DFT results

Σ17 STGB with boundary plane (223) and tilt axis [1-10] in cubic-diamond Si | HSE06 (remark: from thin grains and few k-points, so it can be tenths of an eV off; a lower structure may exist; may depend on the cell's size) | calculated band gap 1.34 eV | highest occupied level relative to the bulk valence band maximum -0.12 eV | lowest empty level relative to the bulk conduction band minimum 0.08 eV